Simulation summary

compound & system & theory & remark & binding energy per atom relative to isolated adatoms (positive = bound) [eV] & adatom detachment energy (one atom, final state an isolated adatom) [eV] & formation energy per atom with respect to bulk metal [eV] & per-atom atomisation energy of the adsorbed cluster into gas-phase atoms, leaving the clean slab [eV] \\
\hline
Mg_2 cluster on the clean α-Al$_2$O$_3$(0001) surface & lowest-energy structure found, unreacted with the surface & DFT-PBEsol & the same calculation in r2SCAN+rVV10 missed its lab check & -0.03 & -0.07 & 0.46 & 1.26 \\